DFT results

When an ordered monolayer of the phosphonic acid C18H39O3P (R-PO(OH)2 → RPO3H* + ½ H2, R = octadecyl) on bare (100) surface of ZrN (grafting density 4.77 molecules/nm², 1 per simulation cell) is calculated with rev-vdW-DF2 (remark: this kind of calculation missed its lab check; such tilts were far too large), the tilt of the tails from the surface normal is 28 degrees.
When an ordered monolayer of the sulfonic acid C10H5F17O3S (R-SO3H → RSO3* + ½ H2, R = 1H,1H,2H,2H-perfluorodecyl) on bare Ta(110) surface (grafting density 3.26 molecules/nm², 1 per simulation cell) is calculated with rev-vdW-DF2 (remark: this kind of calculation missed its lab check; such tilts were far too large), the tilt of the tails from the surface normal is 36 degrees.